Simulation summary

MnGa2O4 (space group C2/m), (010) surface, 4.5 Å film
functional: HISS
remark: not the ground state
ionization energy: 5.97 eV